Simulation summary

With MACE-MPA-0 (machine-learned potential), we obtain for cinnabar-type HgTe (at a pressure of 0.5 GPa) a lowest optical phonon at the zone centre (negative if imaginary) of 24.55 cm⁻¹.